Simulation summary

1. Al2CoRu (#25): MS-PBEl DOS near E_F (about ±0.4 eV) 0.513 states/eV per atom